gaseous V(NEtMe)3⁻, quartet, anion of: tris(ethylmethylamido)vanadium | ωB97X-D3(BJ) | Hirshfeld charge on the V atom: 0.24 e | Hirshfeld charge on each ethylmethylamido ligand: -0.41 e | Hirshfeld spin population on the V atom: 2.70 | Hirshfeld spin population on each ethylmethylamido ligand: 0.1
gaseous VO(NH2)2⁻, triplet, anion of: diamidooxovanadium | ωB97X-D3(BJ) | Hirshfeld charge on the V atom: 0.21 e | Hirshfeld charge on the O atom: -0.54 e | least positive Hirshfeld charge on one amido ligand: -0.35 e | most positive Hirshfeld charge on one amido ligand: -0.32 e | Hirshfeld spin population on the V atom: 1.98 | Hirshfeld spin population on the O atom: -0.07